Calculated properties

zincblende MgTe, -3% equibiaxial strain in (111) by WC -> E(ε) − E(0) 11.85 meV atom⁻¹, direction-averaged in-plane stress σip (positive for tension) -1.925 GPa